Computed values

At the r²SCAN level, the (130) surface of Mg3V2O8 (space group Cmce) shows a surface formation energy of 0.94 J/m2.
According to r²SCAN, the (21-30) face of sodium barium oxide (NaBa3O) (space group P63/mmc) has a surface formation energy of 0.25 J/m2.
At the r²SCAN level, the (11-21) face of Sc-Hf compound ScHf3 (space group P63/mmc) shows a surface formation energy of 2.04 J/m2.
According to r²SCAN, the (110) surface of Cd4OSe3 (space group P-43m) has a surface formation energy of 0.34 J/m2.
At the r²SCAN level, the (011) face of Ba-Ir-In compound BaIrIn6 (space group Immm) shows a surface formation energy of 0.64 J/m2.
At the r²SCAN level, the (11-21) face of Er-Cd-Ga compound ErCdGa (space group P-62m) shows a surface formation energy of 1.21 J/m2.
At the r2SCAN+rVV10 level, the (311) face of potassium mercury telluride (K5Hg2Te5) (space group C2/m) shows a surface formation energy of 0.13 J/m2.
At the r²SCAN level, the (001) face of CuIn3P2Se2 (space group P-4m2) shows a surface formation energy of 0.25 J/m2.
At the r²SCAN level, the (100) surface of BaSm2O4 (space group Pnma) shows a surface formation energy of 0.92 J/m2.
At the r²SCAN level, the (10-11) surface of Ra2BaO3 (space group P-3m1) shows a surface formation energy of 0.52 J/m2.
According to r²SCAN, the (3-2-12) face of magnesium osmium oxide (Mg3OsO6) (space group R-3) has a surface formation energy of 1.19 J/m2.
At the r2SCAN+rVV10 level, the (0001) surface of AlSbO3 (space group R-3) shows a surface formation energy of 0.13 J/m2.
At the r²SCAN level, the (011) face of GeMn5Si2 (space group Amm2) shows a surface formation energy of 1.66 J/m2.
According to r2SCAN+rVV10, the (001) face of Ba-Ir-In compound BaIrIn2 (space group Cmcm) has a surface formation energy of 1.02 J/m2.
At the r²SCAN level, the (170) surface of TiWB3 (space group Cmcm) shows a surface formation energy of 2.79 J/m2.
According to r²SCAN, the (100) face of barium zinc oxide (BaZn2O3) (space group Pna21) (remark: perhaps lowered by a distortion) has a surface formation energy of 0.74 J/m2.